r2SCAN meta-GGA predicts that VRh₅Ir₆ [Immm] has a permittivity at 633 nm (ε1) of -28 and a permittivity at 633 nm (ε2) of 42. r2SCAN meta-GGA predicts that Ta₅Rh [C2/m] has a permittivity at 633 nm (ε1) of -8.7 and a permittivity at 633 nm (ε2) of 30.